Simulation summary

* LiNbO3-type FeScO3: r²SCAN+U misfit strain for the best symmetry-preserving match to Co(0001) 5.0 %